| formula | symmetry | method | result |
|---|---|---|---|
| BaPt2Zn3In6 | P6/mmm | PBEsol | smallest principal value of the phonon-limited resistivity tensor at 300 K 17.57 micro-ohm cm; resistivity anisotropy ρ_max/ρ_min 1.57; phonon-limited electrical resistivity at 77 K from the Ziman formula 4.93 micro-ohm cm; temperature coefficient of the phonon-limited resistivity at 300 K 0.344 % per K; electron mean free time in the Drude model at 300 K 14.5 fs; plasma frequency (PBEsol) 3.82 eV |
| Cu2Ba | P6/mmm | r²SCAN | smallest principal value of the phonon-limited resistivity tensor at 300 K 15.41 micro-ohm cm; resistivity anisotropy ρ_max/ρ_min 1.38; ρ_ph(77 K) from Ziman's formula with r2SCAN 3.47 micro-ohm cm; temperature coefficient of the phonon-limited resistivity at 300 K in r2SCAN 0.345 % per K; τ_Drude (300 K, r2SCAN) 16.9 fs; ħω_p (r²SCAN) 4.13 eV |
| RuZrAs | P-62m | PBEsol | smallest principal value of the phonon-limited resistivity tensor at 300 K 72.25 micro-ohm cm; resistivity anisotropy ρ_max/ρ_min 5.01; phonon-limited electrical resistivity at 77 K from the Ziman formula 27.38 micro-ohm cm; temperature coefficient of the phonon-limited resistivity at 300 K 0.355 % per K; electron mean free time in the Drude model at 300 K 3.7 fs; plasma frequency (PBEsol) 2.91 eV |
| ordered Ti2Ge0.5Si0.5N | P-6m2 | r²SCAN | smallest principal value of the phonon-limited resistivity tensor at 300 K 13.32 micro-ohm cm; resistivity anisotropy ρ_max/ρ_min 3.63; ρ_ph(77 K) from Ziman's formula with r2SCAN 1.71 micro-ohm cm; temperature coefficient of the phonon-limited resistivity at 300 K in r2SCAN 0.424 % per K; τ_Drude (300 K, r2SCAN) 11.1 fs; ħω_p (r²SCAN) 5.02 eV |
| Al2ZnIrRh2 | P-3m1 | PBEsol | smallest principal value of the phonon-limited resistivity tensor at 300 K 2.65 micro-ohm cm; resistivity anisotropy ρ_max/ρ_min 1.63; phonon-limited electrical resistivity at 77 K from the Ziman formula 0.41 micro-ohm cm; temperature coefficient of the phonon-limited resistivity at 300 K 0.38 % per K; electron mean free time in the Drude model at 300 K 59.3 fs; plasma frequency (PBEsol) 5.20 eV |
| In4Ba | I4/mmm | PBEsol | smallest principal value of the phonon-limited resistivity tensor at 300 K 21.86 micro-ohm cm; resistivity anisotropy ρ_max/ρ_min 2.45; phonon-limited electrical resistivity at 77 K from the Ziman formula 6.19 micro-ohm cm; temperature coefficient of the phonon-limited resistivity at 300 K 0.34 % per K; electron mean free time in the Drude model at 300 K 12.3 fs; plasma frequency (PBEsol) 3.83 eV |
| TcZr2 | I4/mmm | PBEsol | smallest principal value of the phonon-limited resistivity tensor at 300 K 31.44 micro-ohm cm; resistivity anisotropy ρ_max/ρ_min 1.30; phonon-limited electrical resistivity at 77 K from the Ziman formula 5.56 micro-ohm cm; temperature coefficient of the phonon-limited resistivity at 300 K 0.358 % per K; electron mean free time in the Drude model at 300 K 6.5 fs; plasma frequency (PBEsol) 4.72 eV |
| ScIrBi | F-43m | PBEsol | smallest principal value of the phonon-limited resistivity tensor at 300 K 28.95 micro-ohm cm; resistivity anisotropy ρ_max/ρ_min 1.00; phonon-limited electrical resistivity at 77 K from the Ziman formula 5.22 micro-ohm cm; temperature coefficient of the phonon-limited resistivity at 300 K 0.35 % per K; electron mean free time in the Drude model at 300 K 9.2 fs; plasma frequency (PBEsol) 4.28 eV |
| Mg2SrSi2 | I4/mmm | r²SCAN | smallest principal value of the phonon-limited resistivity tensor at 300 K 36.88 micro-ohm cm; resistivity anisotropy ρ_max/ρ_min 1.30; ρ_ph(77 K) from Ziman's formula with r2SCAN 5.61 micro-ohm cm; temperature coefficient of the phonon-limited resistivity at 300 K in r2SCAN 0.379 % per K; τ_Drude (300 K, r2SCAN) 16.8 fs; ħω_p (r²SCAN) 2.58 eV |
| CuBaGe | P63/mmc | PBEsol | smallest principal value of the phonon-limited resistivity tensor at 300 K 26.19 micro-ohm cm; resistivity anisotropy ρ_max/ρ_min 4.35; phonon-limited electrical resistivity at 77 K from the Ziman formula 6.97 micro-ohm cm; temperature coefficient of the phonon-limited resistivity at 300 K 0.35 % per K; electron mean free time in the Drude model at 300 K 7.1 fs; plasma frequency (PBEsol) 4.41 eV |
| HgPd2 | Immm | PBEsol | smallest principal value of the phonon-limited resistivity tensor at 300 K 2.57 micro-ohm cm; resistivity anisotropy ρ_max/ρ_min 1.21; phonon-limited electrical resistivity at 77 K from the Ziman formula 0.50 micro-ohm cm; temperature coefficient of the phonon-limited resistivity at 300 K 0.351 % per K; electron mean free time in the Drude model at 300 K 42.7 fs; plasma frequency (PBEsol) 6.48 eV |
| Pb4Ir4Ba3 | I-43m | PBEsol | smallest principal value of the phonon-limited resistivity tensor at 300 K 106.04 micro-ohm cm; resistivity anisotropy ρ_max/ρ_min 1.00; phonon-limited electrical resistivity at 77 K from the Ziman formula 22.74 micro-ohm cm; temperature coefficient of the phonon-limited resistivity at 300 K 0.34 % per K; electron mean free time in the Drude model at 300 K 7.0 fs; plasma frequency (PBEsol) 2.57 eV |
| ordered Ta0.5Nb0.5C | P63/mmc | PBEsol | smallest principal value of the phonon-limited resistivity tensor at 300 K 27.01 micro-ohm cm; resistivity anisotropy ρ_max/ρ_min 1.28; electrical resistivity of a square nanowire 8 nm wide at 300 K 49.9 micro-ohm cm |
| AuLa | Pnma | PBEsol | smallest principal value of the phonon-limited resistivity tensor at 300 K 58.20 micro-ohm cm; resistivity anisotropy ρ_max/ρ_min 1.36; phonon-limited electrical resistivity at 77 K from the Ziman formula 14.24 micro-ohm cm; temperature coefficient of the phonon-limited resistivity at 300 K 0.34 % per K; electron mean free time in the Drude model at 300 K 10.7 fs; plasma frequency (PBEsol) 2.64 eV |
| TaNa2N2 | P-3m1 | PBEsol | smallest principal value of the phonon-limited resistivity tensor at 300 K 15.57 micro-ohm cm; resistivity anisotropy ρ_max/ρ_min 16.50; phonon-limited electrical resistivity at 77 K from the Ziman formula 2.99 micro-ohm cm; temperature coefficient of the phonon-limited resistivity at 300 K 0.43 % per K; electron mean free time in the Drude model at 300 K 23.8 fs; plasma frequency (PBEsol) 3.01 eV |
| Y3CS2 | P-3m1 | PBEsol | smallest principal value of the phonon-limited resistivity tensor at 300 K 22.23 micro-ohm cm; resistivity anisotropy ρ_max/ρ_min 1.02; phonon-limited electrical resistivity at 77 K from the Ziman formula 2.72 micro-ohm cm; temperature coefficient of the phonon-limited resistivity at 300 K 0.39 % per K; electron mean free time in the Drude model at 300 K 11.3 fs; plasma frequency (PBEsol) 4.41 eV |
| RuCaB4 | Cmmm | PBEsol | smallest principal value of the phonon-limited resistivity tensor at 300 K 17.63 micro-ohm cm; resistivity anisotropy ρ_max/ρ_min 2.82; phonon-limited electrical resistivity at 77 K from the Ziman formula 1.37 micro-ohm cm; temperature coefficient of the phonon-limited resistivity at 300 K 0.486 % per K; electron mean free time in the Drude model at 300 K 19.7 fs; plasma frequency (PBEsol) 3.16 eV |
| Tl2Pd3Ba | P6mm | r²SCAN | smallest principal value of the phonon-limited resistivity tensor at 300 K 5.62 micro-ohm cm; resistivity anisotropy ρ_max/ρ_min 6.55; ρ_ph(77 K) from Ziman's formula with r2SCAN 2.87 micro-ohm cm; temperature coefficient of the phonon-limited resistivity at 300 K in r2SCAN 0.34 % per K; τ_Drude (300 K, r2SCAN) 17.8 fs; ħω_p (r²SCAN) 4.62 eV |
| HfCu2Si2 | I4/mmm | PBEsol | smallest principal value of the phonon-limited resistivity tensor at 300 K 22.17 micro-ohm cm; resistivity anisotropy ρ_max/ρ_min 1.41; electrical resistivity of a square nanowire 8 nm wide at 300 K 50.6 micro-ohm cm |
| AgCuPt2 | R-3m | PBEsol | smallest principal value of the phonon-limited resistivity tensor at 300 K 3.26 micro-ohm cm; resistivity anisotropy ρ_max/ρ_min 1.50; phonon-limited electrical resistivity at 77 K from the Ziman formula 0.63 micro-ohm cm; temperature coefficient of the phonon-limited resistivity at 300 K 0.35 % per K; electron mean free time in the Drude model at 300 K 28.6 fs; plasma frequency (PBEsol) 6.83 eV |
| L10 GaTi | - | r²SCAN | smallest principal value of the phonon-limited resistivity tensor at 300 K 12.23 micro-ohm cm; resistivity anisotropy ρ_max/ρ_min 2.19; ρ_ph(77 K) from Ziman's formula with r2SCAN 1.85 micro-ohm cm; temperature coefficient of the phonon-limited resistivity at 300 K in r2SCAN 0.38 % per K; τ_Drude (300 K, r2SCAN) 12.8 fs; ħω_p (r²SCAN) 5.06 eV |
| NiMgAs | F-43m | PBEsol | smallest principal value of the phonon-limited resistivity tensor at 300 K 15.21 micro-ohm cm; resistivity anisotropy ρ_max/ρ_min 1.00; phonon-limited electrical resistivity at 77 K from the Ziman formula 2.44 micro-ohm cm; temperature coefficient of the phonon-limited resistivity at 300 K 0.36 % per K; electron mean free time in the Drude model at 300 K 9.9 fs; plasma frequency (PBEsol) 5.71 eV |
| ZrTaCN | P4/mmm | PBEsol | smallest principal value of the phonon-limited resistivity tensor at 300 K 15.45 micro-ohm cm; resistivity anisotropy ρ_max/ρ_min 1.02; phonon-limited electrical resistivity at 77 K from the Ziman formula 1.97 micro-ohm cm; temperature coefficient of the phonon-limited resistivity at 300 K 0.42 % per K; electron mean free time in the Drude model at 300 K 5.1 fs; plasma frequency (PBEsol) 7.84 eV |
| ScAs (scandium arsenide) | P63/mmc | PBEsol | smallest principal value of the phonon-limited resistivity tensor at 300 K 18.08 micro-ohm cm; resistivity anisotropy ρ_max/ρ_min 1.45; phonon-limited electrical resistivity at 77 K from the Ziman formula 2.09 micro-ohm cm; temperature coefficient of the phonon-limited resistivity at 300 K 0.39 % per K; electron mean free time in the Drude model at 300 K 31.5 fs; plasma frequency (PBEsol) 2.77 eV |
| CuNiSb2 | P-3m1 | r²SCAN | smallest principal value of the phonon-limited resistivity tensor at 300 K 7.96 micro-ohm cm |
| Al4AuLaGe2 | R-3m | PBEsol | smallest principal value of the phonon-limited resistivity tensor at 300 K 14.27 micro-ohm cm; resistivity anisotropy ρ_max/ρ_min 3.96; phonon-limited electrical resistivity at 77 K from the Ziman formula 2.70 micro-ohm cm; temperature coefficient of the phonon-limited resistivity at 300 K 0.37 % per K; electron mean free time in the Drude model at 300 K 18.9 fs; plasma frequency (PBEsol) 3.69 eV |
| LaAc2Bi3Te2 | I4/mmm | PBEsol | smallest principal value of the phonon-limited resistivity tensor at 300 K 22.30 micro-ohm cm; resistivity anisotropy ρ_max/ρ_min 5.09; phonon-limited electrical resistivity at 77 K from the Ziman formula 6.84 micro-ohm cm; temperature coefficient of the phonon-limited resistivity at 300 K 0.34 % per K; electron mean free time in the Drude model at 300 K 9.2 fs; plasma frequency (PBEsol) 4.18 eV |
| Cd4AuRbAs2 | R-3m | PBEsol | smallest principal value of the phonon-limited resistivity tensor at 300 K 9.98 micro-ohm cm; resistivity anisotropy ρ_max/ρ_min 50.64; electrical resistivity of a square nanowire 8 nm wide at 300 K 27.0 micro-ohm cm |
| TlPd5CsTe2 | P4/mmm | r²SCAN | smallest principal value of the phonon-limited resistivity tensor at 300 K 26.07 micro-ohm cm; resistivity anisotropy ρ_max/ρ_min 152.08; ρ_ph(77 K) from Ziman's formula with r2SCAN 7.88 micro-ohm cm; temperature coefficient of the phonon-limited resistivity at 300 K in r2SCAN 0.346 % per K; τ_Drude (300 K, r2SCAN) 12.9 fs; ħω_p (r²SCAN) 3.12 eV |
| Ni2SrGe | P63/mmc | r²SCAN | smallest principal value of the phonon-limited resistivity tensor at 300 K 7.85 micro-ohm cm; resistivity anisotropy ρ_max/ρ_min 15.83; ρ_ph(77 K) from Ziman's formula with r2SCAN 1.96 micro-ohm cm; temperature coefficient of the phonon-limited resistivity at 300 K in r2SCAN 0.36 % per K; τ_Drude (300 K, r2SCAN) 14.8 fs; ħω_p (r²SCAN) 5.39 eV |
| TiPbS2 | R-3m | PBEsol | smallest principal value of the phonon-limited resistivity tensor at 300 K 24.52 micro-ohm cm; resistivity anisotropy ρ_max/ρ_min 1.62; phonon-limited electrical resistivity at 77 K from the Ziman formula 4.87 micro-ohm cm; temperature coefficient of the phonon-limited resistivity at 300 K 0.36 % per K; electron mean free time in the Drude model at 300 K 6.8 fs; plasma frequency (PBEsol) 5.05 eV |
| C15 TaV2 | Fd-3m | PBEsol | smallest principal value of the phonon-limited resistivity tensor at 300 K 80.26 micro-ohm cm; resistivity anisotropy ρ_max/ρ_min 1.00; phonon-limited electrical resistivity at 77 K from the Ziman formula 9.74 micro-ohm cm; temperature coefficient of the phonon-limited resistivity at 300 K 0.38 % per K; electron mean free time in the Drude model at 300 K 5.0 fs; plasma frequency (PBEsol) 3.49 eV |